First-principles data

WF6 on GaN(10-10) with every top Ga capped by one OH and every top N capped by one H, associative (non-dissociative) adsorption at 1.01 nm⁻² / HSE06-D3//r2SCAN+rVV10 (remark: not checked against measurements; at best metastable, as a reacted form is lower in r2SCAN+rVV10; a bond of the surface opens) / E_slab+ads − E_slab − E_ads,free: -1.42 eV
ZrCl4 on AlN(0001) where each top Al atom carries either OH (three in four) or H2O (one in four), associative (non-dissociative) adsorption at 1.00 nm⁻² / RPBE-D3//r2SCAN+rVV10 (remark: not checked against measurements; partly dissociated, with a bond stretched by over 18%; the slab has an unscreened polarization field; the surface is metastable, as it has a lower form; a bond of the surface opens) / E_slab+ads − E_slab − E_ads,free: -1.53 eV
Co(CO)4(ads) on (Al,Co)-terminated CoAl(110) (Co precoverage = 17.6 atoms/nm²), surface cell area 0.91 nm² / rev-vdW-DF2 (remark: this method missed its lab check on clean surfaces; an adsorbed state may be short-lived; it may split as it lands) / chemisorption or physisorption energy (negative if bound): -4.42 eV
Zr(NMe2)4 adsorbed on fluorinated bixbyite Y2O3(111), with 3.1 bridging F per nm², coverage 0.52 per nm², intact / ωB97M-V//r2SCAN+rVV10 (remark: not checked against measurements) / E_slab+ads − E_slab − E_ads,free: -2.86 eV
Al(C2H5)3/Al3Ti(110) (Al termination, N(CH3)2 precoverage 2.9 nm⁻²), surface cell area 1.4 nm² / RPBE//rev-vdW-DF2 (remark: the same calculation in rev-vdW-DF2 missed its lab check on clean surfaces; it may split as it lands) / chemisorption or physisorption energy (negative if bound): 0.97 eV
atomic chlorine on the silicon-terminated (112) face of tetragonal WSi2 precovered with oxygen at 2.4 atoms/nm², surface cell area 1.24 nm² / RPBE//rev-vdW-DF2 (remark: the same calculation in rev-vdW-DF2 missed its lab check on clean surfaces; the surface itself rearranges; the layer has a lower arrangement that the search missed) / chemisorption or physisorption energy (negative if bound): -3.50 eV / weakening of adsorption relative to the clean surface (positive if weaker): -0.01 eV
Zn(C2H5)2 adsorbed on the (110) face of molybdenum with an existing adlayer of 2.3 acac/nm², 1.75 nm² cell, acac: acetylacetonate / RPBE//rev-vdW-DF2 (remark: the same calculation in rev-vdW-DF2 missed its lab check on clean surfaces; it may split as it lands; the layer has a lower arrangement that the search missed) / chemisorption or physisorption energy (negative if bound): 0.77 eV
atomic N adsorbed on α-quartz SiO2(0001) with 9.7 F per nm², adsorbate density 0.70 nm^-2 / RPBE-D3//r2SCAN+rVV10 (remark: not checked against measurements; at best metastable, as a reacted form is lower in r2SCAN+rVV10) / E_slab+ads − E_slab − E_ads,free: -0.06 eV / adsorption energy E_ads, with ½ E(N2) as the adsorbate reference: 5.00 eV